RbCuPdS5 [P21/m]
functional: r2SCAN
electron mass 9° off the a-axis: 1.6 m₀
electron effective mass along [010]: 2.3 m₀
electron m* at 9° relative to the a–b plane normal: 4.8 m₀

LiRhCl4 [P2/m]
functional: r²SCAN+rVV10
electron effective mass along [010]: 0.75 m₀
electron m* at 4° relative to the a–b plane normal: 2.7 m₀
electron mass 4° off the a-axis: 4.4 m₀

Ca₃ScRhO₆ [R3̄c]
functional: r2SCAN
electron effective mass in the ab plane: 6.6 m₀
electron effective mass along c: 4.6 m₀

CsInHfF₆ [P312]
functional: r2SCAN
electron effective mass in the ab plane: 3.2 m₀
electron effective mass along c: 0.60 m₀

CdInPSe [R3m]
functional: r²SCAN+rVV10
electron effective mass in the ab plane: 0.085 m₀
electron effective mass along c: 0.094 m₀

Ba₃CeS₇ [Imm2]
functional: r²SCAN+rVV10
m_e* along a: 13 m₀

DyTmAg₂Se₄ [Cmm2]
functional: r2SCAN
m_e* along a: 0.40 m₀
electron effective mass along c: 0.47 m₀
electron effective mass along [010]: 0.59 m₀

C12H17NS [P21]
functional: r²SCAN+rVV10
electron effective mass along [010]: 6.0 m₀
electron effective mass m* along a direction tilted 6° from the reciprocal axis a*: 9.3 m₀
electron effective mass in a direction tilted 6 degrees from the c axis: 15 m₀

triplite-type Cd₂(PO₄)F
functional: r2SCAN
electron effective mass along [010]: 0.40 m₀
electron m* at 2° relative to the a–b plane normal: 0.42 m₀
electron mass 2° off the a-axis: 0.43 m₀

La₂CuTiO₆ [P2₁/c]
functional: r2SCAN
electron effective mass along [010]: 1.4 m₀
m_e* along a: 1.5 m₀

Ca(VO)₂(PO₄)₂·4H₂O [P1]
functional: r²SCAN+U
electron effective mass at 6° from the b axis: 8.4 m₀
electron mass 6° off the a-axis: 10 m₀

K2CaCdSb2 [P-4m2]
functional: r²SCAN+rVV10
electron effective mass in the ab plane: 0.14 m₀
electron effective mass along c: 0.20 m₀

BiGa₂AlO₆ [C2/c]
functional: r2SCAN
electron effective mass along [010]: 0.79 m₀
electron effective mass along c: 1.0 m₀
electron effective mass perpendicular to the bc plane: 4.7 m₀

KZnAsSe3 [P21/m]
functional: r²SCAN+rVV10
electron effective mass along [010]: 0.13 m₀
electron mass 4° off the a-axis: 0.77 m₀
electron m* at 4° relative to the a–b plane normal: 4.1 m₀

Rb₂Dy₄Cu₄S₉ [C2/m]
functional: r2SCAN
electron effective mass along [010]: 0.30 m₀
m_e* along a: 1.1 m₀

NaAgPuI₆ [P312]
functional: r²SCAN+rVV10
electron effective mass along c: 3.4 m₀

NaSbBr₂F₄ [P4₂/m]
functional: r2SCAN
electron effective mass in the ab plane: 0.64 m₀
electron effective mass along c: 2.1 m₀

RhGeS₃ [C2/m]
functional: r²SCAN+rVV10
electron effective mass m* along a direction tilted 3° from the reciprocal axis a*: 0.21 m₀
electron effective mass in a direction tilted 3 degrees from the c axis: 2.0 m₀
electron effective mass along [010]: 2.3 m₀

Na₂Mg(SO₄)₂·16H₂O [P1̄]
functional: r²SCAN+rVV10
electron m* at 3° relative to the a–b plane normal: 0.57 m₀
m_e* perpendicular to that axis: 0.54 m₀

NaLaBe₂H₈ [P3̄]
functional: r2SCAN
electron effective mass in the ab plane: 2.2 m₀
electron effective mass along c: 8.6 m₀

Tl₂AsCl₅ [I4mm]
functional: r²SCAN+rVV10
electron effective mass in the ab plane: 0.72 m₀
electron effective mass along c: 0.81 m₀

BaCuO₂(O₂) [P1̄]
functional: r2SCAN
electron mass 38° off the a-axis: 3.2 m₀
electron effective mass in a direction tilted 41 degrees from the c axis: 4.2 m₀

TlAcFe2O6 [Imm2]
functional: r²SCAN+U
electron effective mass along c: 0.35 m₀
m_e* along a: 0.38 m₀
electron effective mass along [010]: 0.44 m₀

Ag₃(PO₄)₂ [P2₁/c]
functional: r2SCAN
electron effective mass along [010]: 1.5 m₀
electron m* at 19° relative to the a–b plane normal: 1.7 m₀
electron mass 19° off the a-axis: 13 m₀

SiI₃ [R3̄]
functional: r²SCAN+rVV10
electron effective mass in the ab plane: 0.73 m₀

BaCaAs2O7 [P-1]
functional: r2SCAN
electron m* at 5° relative to the a–b plane normal: 0.47 m₀
electron mass 20° off the a-axis: 0.52 m₀
electron mass 16° off the [110] direction: 0.57 m₀

C₁₅H₉BF₂O₃ [P1̄]
functional: r²SCAN+rVV10
electron mass 8° off the [011̄] direction: 4.0 m₀
electron mass 3° off the a-axis: 8.0 m₀

Ba₄B₈TeO₁₉ [Cc]
functional: r2SCAN
electron effective mass along [010]: 6.1 m₀
m_e* (⊥ ab): 8.6 m₀
m_e* along a: 18 m₀

Ba₂PaScAs₄ [P2/m]
functional: r²SCAN+rVV10
electron mass 3° off the [101] direction: 0.24 m₀
electron effective mass along [010]: 0.31 m₀
electron mass 7° off the [101̄] direction: 1.3 m₀

GeSb₂Se₄ [R3̄m]
functional: r²SCAN+rVV10
electron effective mass in the ab plane: 0.15 m₀
electron effective mass along c: 0.43 m₀

C₆H₃Br₃O₂ [P2₁2₁2₁]
functional: r²SCAN+rVV10
electron effective mass along c: 0.65 m₀
electron effective mass along [010]: 1.0 m₀
m_e* along a: 2.4 m₀

C₆H₉O₉P₃ [P1̄]
functional: r²SCAN+rVV10
electron mass 12° off the [11̄1̄] direction: 1.7 m₀
electron mass 12° off the [111] direction: 2.5 m₀
electron mass 6° off the [011̄] direction: 44 m₀